DFT-r2SCAN predicts that the tetragonal PtMg2 (100) surface (space group I4/mcm, tetragonal) (terminated by a half layer of Pt over Mg) has a directionally averaged tensile surface stress of 0.6 N/m.